## SrAu4Zn2 (I4/mmm)
r2SCAN meta-GGA results
bulk elastic modulus: 97 GPa

## Co4CuNiS8 (F-43m, No. 216)
r2SCAN meta-GGA results
bulk elastic modulus: 109 GPa

## La2NiRu2 (Immm, No. 71)
r2SCAN meta-GGA results
bulk elastic modulus: 104 GPa

## Ga2Mg6Ru (P-62m, No. 189)
r2SCAN meta-GGA results
bulk elastic modulus: 61 GPa

## BaInMg2Rh (P4/mmm, No. 123)
r2SCAN meta-GGA results
bulk elastic modulus: 51 GPa

## AlCa4Zn3 (R-3m, No. 166)
r2SCAN meta-GGA results
bulk elastic modulus: 37 GPa

## CaAg2GeSi (I4mm)
r2SCAN meta-GGA results
bulk elastic modulus: 79 GPa

## ScRe2O6 (P21/c)
r2SCAN meta-GGA results
bulk elastic modulus: 250 GPa